Compound; Symmetry; Case; Theory; (+1/−1) CTL above the VBM [eV]; (+1/−1) CTL below the CBM [eV]
CaAlSiO4F; C2/c; Cl on O's site, site 8f at 0.2 0.43 0.91; HSE06; 5.66; 1.60